Calculated properties

InAl4N5 (Cmc21), temperature: 300, grain: 20; DFT-HSE06; lattice thermal conductivity in its best direction at 300 K by the Boltzmann equation in HSE06 105.19 W/(m K); mean lattice thermal conductivity with one isotope of each element at 300 K by the Boltzmann equation in HSE06 71.78 W/(m K); share of the heat-carrying phonons' scattering that is by four-phonon collisions at 300 K by the Boltzmann equation in HSE06 2.0 %; free path beyond which half of the heat is carried at 300 K by the Boltzmann equation in HSE06 170.2 nm; lattice thermal conductivity along a at 300 K by the Boltzmann equation in HSE06 105.19 W/(m K); lattice thermal conductivity along b at 300 K by the Boltzmann equation in HSE06 34.35 W/(m K)
delafossite CuInO2 (R-3m), temperature: 300, grain: 50; DFT-HSE06; lattice thermal conductivity in its best direction at 300 K by the Boltzmann equation in HSE06 42.06 W/(m K); mean lattice thermal conductivity with one isotope of each element at 300 K by the Boltzmann equation in HSE06 32.68 W/(m K); share of the heat-carrying phonons' scattering that is by four-phonon collisions at 300 K by the Boltzmann equation in HSE06 7.0 %; free path beyond which half of the heat is carried at 300 K by the Boltzmann equation in HSE06 184.1 nm; lattice thermal conductivity along a at 300 K by the Boltzmann equation in HSE06 26.95 W/(m K); lattice thermal conductivity along b at 300 K by the Boltzmann equation in HSE06 26.95 W/(m K)